| compound | space group | theory | remark | E_form [eV atom⁻¹] |
|---|---|---|---|---|
| Y3TiN | Pm-3m, No. 221 | DFT-PBEsol | - | -0.53 |
| SrNa2SiTe4 | I222, No. 23 | hybrid DFT (HSE06) | - | -0.93 |
| Ba4Al6O12S | I-43m, No. 217 | WC | doubtful: it includes the strain energy of another functional's geometry | -2.97 |
| Mg2Fe3Ga | R-3m | AM05 | doubtful: it includes the strain energy of another functional's geometry | 0.00 |